Computed values

According to r²SCAN, barium tin oxide (BaSnO3) in C2/c has a mean electron mass of 0.45 m_e. Measurements on BaSnO3 (cubic perovskite, Pm-3m) find an electron mass of 0.19 m_e (film, 1.6e+19 carriers per cm³, n-type doped).

According to r²SCAN, Zr2ZnIn3 in Cmmm has a unscreened plasma energy of free electrons of 4.25 eV, a least unscreened plasma energy over polarisations of 3.57 eV, a lowest plasmon of 13.58 eV, a sunlight absorbed by an opaque piece of 46 %, a daylight through a 10 nm film of 21 % and a width of hyperbolic range of 0.00 eV.